DFT results

According to HSE06, O on C's site next to a vacancy of Si in 3C-SiC (space group F-43m) (3C polytype, charge 0, spin 1, about C3v symmetry, nucleus: C with 4 Si at 1.88 to 1.91 Å, 2.98 Å from the atom with the most spin, mean of 6 alike) has an isotropic ¹³C hyperfine coupling a of 6.55 MHz, an axial ¹³C hyperfine coupling b (A∥ = a + 2b) of 1.71 MHz, a net spin on the atom (in its Voronoi cell) of 0.030 electrons, a net s spin on the atom (in its PAW sphere) of 0.002 electrons and a net p spin on the atom (in its PAW sphere) of 0.017 electrons.